DFT results

* GeSb₂Se₄ (No. 160), two-dimensional crystal, 1 layer: DFT-LDA (remark: doubtful) EA 4.94 eV
* MoWS₄ (No. 59), two-dimensional crystal, 2 layers: DFT-LDA EA 4.41 eV
* Hf4S5Se3 (Cm), sheet, 2 layers: rev-vdW-DF2 EA 5.30 eV
* chalcopyrite SnMgAs₂ (110), 4.3 Å film: GGA-PBE EA 4.15 eV
* M'-yttrium tantalate (010), 16.3 Å film: PW91 EA 3.35 eV
* AlBN₂ (112̄0) (No. 156), 7.1 Å film: HSE06@PBE EA 2.15 eV
* AgP₂BiSe₆ (No. 148), two-dimensional crystal, 3 layers: DFT-LDA (remark: doubtful) EA 4.65 eV
* monoclinic KO₃Cl (010) (No. 11), 14.0 Å film: r2SCAN meta-GGA EA 1.26 eV
* Al₃PAs₂ (112̄0) (No. 156), 9.9 Å film: r2SCAN+D3(BJ) EA 4.48 eV
* ZnHgCdS₃ (112̄0) (No. 156), 4.0 Å film: GGA-PBEsol EA 3.98 eV
* germanium telluride, slab model of the (112̄0) surface, about 8 Å thick, with Pb for the outermost Ge: rev-vdW-DF2 EA 3.88 eV
* MgCdSe2 (P3m1), (11-20) surface, 4.3 Å film: GGA-PBEsol EA 3.51 eV